As2 Mg1 O6 in P$\bar{3}$1m, #162, absolute temperature 300 K / r²SCAN / cubic anharmonic force as a percentage of the harmonic force at classical thermal displacements 10 / percent of heat-carrying phonon scattering due to four-phonon processes 4 / percentage contribution of tunneling to thermal conductivity 1
Ge1 Mg1 O4 Zn1 in P4$_1$22, #91, absolute temperature 600 K / r²SCAN / cubic anharmonic force as a percentage of the harmonic force at classical thermal displacements 22 / percent of heat-carrying phonon scattering due to four-phonon processes 8 / percentage contribution of tunneling to thermal conductivity 14
molybdenum carbide (Mo$_2$C) in P$\bar{3}$1m, #162, absolute temperature 300 K / r²SCAN / cubic anharmonic force as a percentage of the harmonic force at classical thermal displacements 14 / percent of heat-carrying phonon scattering due to four-phonon processes 4 / percentage contribution of tunneling to thermal conductivity 1
BaSi2-type BaGe$_2$, absolute temperature 600 K / r²SCAN / cubic anharmonic force as a percentage of the harmonic force at classical thermal displacements 29 / percent of heat-carrying phonon scattering due to four-phonon processes 16 / percentage contribution of tunneling to thermal conductivity 24
LaMgB3O7 in Cmme, at 600 K / r²SCAN / cubic anharmonic force as a percentage of the harmonic force at classical thermal displacements 15 / percent of heat-carrying phonon scattering due to four-phonon processes 12 / percentage contribution of tunneling to thermal conductivity 21
Y2ZrO5 in Pnma, at 600 K / r²SCAN / cubic anharmonic force as a percentage of the harmonic force at classical thermal displacements 16 / percent of heat-carrying phonon scattering due to four-phonon processes 8 / percentage contribution of tunneling to thermal conductivity 25
Y$_3$Au$_3$Bi$_4$ intermetallic in I$\bar{4}$3d, #220, absolute temperature 600 K / r2SCAN+rVV10 / cubic anharmonic force as a percentage of the harmonic force at classical thermal displacements 28 / percent of heat-carrying phonon scattering due to four-phonon processes 10 / percentage contribution of tunneling to thermal conductivity 20
Al2 F2 O8 P2 Sr1 in P2$_1$2$_1$2$_1$, #19, absolute temperature 600 K / r²SCAN / cubic anharmonic force as a percentage of the harmonic force at classical thermal displacements 17 / percent of heat-carrying phonon scattering due to four-phonon processes 14 / percentage contribution of tunneling to thermal conductivity 53
RbLa2NbO6 in C2/m, at 600 K / r²SCAN / cubic anharmonic force as a percentage of the harmonic force at classical thermal displacements 21 / percent of heat-carrying phonon scattering due to four-phonon processes 9 / percentage contribution of tunneling to thermal conductivity 27
InGa2MoO6 in C2/c, at 600 K / r2SCAN+U / cubic anharmonic force as a percentage of the harmonic force at classical thermal displacements 23 / percent of heat-carrying phonon scattering due to four-phonon processes 8 / percentage contribution of tunneling to thermal conductivity 5
double perovskite NaHoNiWO$_6$, absolute temperature 600 K / r2SCAN+U / cubic anharmonic force as a percentage of the harmonic force at classical thermal displacements 22 / percent of heat-carrying phonon scattering due to four-phonon processes 9 / percentage contribution of tunneling to thermal conductivity 26
alpha-samarium metaborate, temperature: 600 K / r²SCAN / cubic anharmonic force as a percentage of the harmonic force at classical thermal displacements 18 / percent of heat-carrying phonon scattering due to four-phonon processes 19 / percentage contribution of tunneling to thermal conductivity 24